MnRuGa3 (P-4c2) | PBE | volume 16.1 Å³ per atom
alpha-MgCl2 (R-3m), at 2 GPa | HSE06@PBE | computed energy band gap 7.03 eV; vs lab value: MgCl2 (R-3m) at ambient pressure: band gap = 9.2 eV
rh-In2O3, +3% uniaxial deformation along [0001] | PBEsol | unit-cell parameter a 5.464 angstrom | cell length c 14.95 angstrom | mass density 7.154 g/cc | average nearest-neighbour interatomic distance 2.135 angstrom | smallest first-neighbour distance of indium 2.135 angstrom | longest In–neighbour distance in the first coordination sphere 2.262 angstrom; vs lab value: unstrained In2O3 (corundum type, R-3c): density = 7.31 g/cm³ (calculated from cell); unstrained In2O3 (α, corundum, R-3c): a = 5.487, c = 14.51 Å
Sc3Ga2N5 (I4/mmm) | PBEsol | computed energy band gap 0.32 eV